DFT results

With transition-state theory on optB88-vdW//r²SCAN+rVV10, we obtain for MoO2Cl2 adsorbed on a full inhibitor layer of iodoethane (bound by EtI + H* → C2H5* + HI; 4.5 per nm²) on amorphous Al2O3 with 7.2×10¹⁴ OH/cm² (1.11 nm² cell) (remark: not checked against measurements; one patch of a glass that a learned potential made; the slab has a lower form; with estimated vibrations) an activation energy of non-dissociative desorption at 400 °C (Arrhenius) of 1.02 eV, a log10(k_des/s⁻¹) for molecular desorption at 250 °C of 8.2, a log10(k_des/s⁻¹) for molecular desorption at 400 °C of 10.4 and a log10(k_des/s⁻¹) for molecular desorption at 550 °C of 11.8.

Calculations on tetraisopropoxohafnium adsorbed on amorphous SiO2 with 4.1×10¹⁴ OH/cm² (1.45 nm² cell) with transition-state theory on rev-vdW-DF2//r²SCAN+rVV10 (remark: not checked against measurements; one patch of a glass that a learned potential made; the slab has a lower form) yield an activation energy of non-dissociative desorption at 250 °C (Arrhenius) of 1.44 eV, a log10(k_des/s⁻¹) for molecular desorption at 150 °C of 4.1, a log10(k_des/s⁻¹) for molecular desorption at 250 °C of 7.4, a log10(k_des/s⁻¹) for molecular desorption at 350 °C of 9.6 and a log10(k_des/s⁻¹) for molecular desorption at 450 °C of 11.2.